First-principles data

Formula  Space group  System  Theory  Remark  Specific surface energy [J/m2]  lab value
(010) NiCuAl₂ surface  Cm  slab thickness = 5.8 Å  BLYP  doubtful: it includes the strain energy of another functional's geometry  1.27  -
(010) ordered TiSi₀.₅Ge₀.₅ surface  C2/m  slab thickness = 3.7 Å  MACE-MPA-0 (machine-learned potential)  doubtful  1.59  -
(112̄0) TaRu surface  R3̄m  slab thickness = 8.7 Å  MACE-MPA-0 (machine-learned potential)  -  2.28  -
(001) MnP-type NiSi surface  Pnma  slab thickness = 13.8 Å  GGA-PBE  doubtful: it includes the strain energy of another functional's geometry  1.92  -
(001) C54-TiSi₂ surface  -  slab thickness = 6.4 Å  WC  doubtful: it includes the strain energy of another functional's geometry  2.12  -
low quartz (SiO₂)  -  (0001) slab, slab thickness = 7.4 Å  GGA-PBEsol  doubtful: it includes the strain energy of another functional's geometry  2.29  SiO2 (quartz, P3121): mean surface energy = 0.78 J/m² (powder)
(110) zincblende CuBr surface  -  slab thickness = 8.1 Å  revPBE  doubtful: it includes the strain energy of another functional's geometry  -0.08  -
(100) CaAgNiP₂ surface  I4̄m2  slab thickness = 6.1 Å  MACE-MPA-0 (machine-learned potential)  -  0.85  -
(110) rutile TiO₂ surface  P4₂/mnm  slab thickness = 9.7 Å  r2SCAN+rVV10  -  1.17  TiO2 (rutile, P42/mnm): mean surface energy = 2.2 J/m² (anhydrous surface)
(100) PbMgO₂ surface  P4/nmm  slab thickness = 6.4 Å  PBE+D3  -  1.05  -
(010) Ca₂PdCd surface  Amm2  slab thickness = 8.3 Å  PET-OMat-S (machine-learned potential)  -  0.53  -
YN  Fm-3m  (001) surface, 9.6 Å film  GGA-PBE  doubtful: it includes the strain energy of another functional's geometry  0.91  -